First-principles data

Calculations on a slab model of the tetragonal ZrO2 (101) surface (P42/nmc, free-standing, 6 cation layers) (indexed on a 3.6 × 3.6 × 5.2 Å cell, with 2 H2O taken up on each face, doped with 1 La for Zr and 1 interstitial H per 45 Å² cell, dopants in the outermost cation layer) with LDA on r²SCAN+rVV10 geometries (remark: the same calculation in r2SCAN+rVV10 missed its lab check; includes a lasting rearrangement of the host) yield a segregation energy from the film's middle (negative if favorable) of -2.220 eV per La. With LDA on r²SCAN+rVV10 geometries, we obtain for a free-standing (101) film of 6 cation layers cut from tetragonal (P42/nmc) Hf0.5Zr0.5O2 (indexed on a 3.6 × 3.6 × 5.2 Å cell, Hf and Zr in alternate planes, 1×2 cell, bare, doped with 2 La for Hf and 1 O vacancy per 90 Å² cell, dopants in the outermost cation layer at the face with the lower vacuum level before doping) (remark: the same calculation in r2SCAN+rVV10 missed its lab check; the doped film is only metastable with the dopants in the middle) a segregation energy from the film's middle (negative if favorable) of -1.686 eV per La.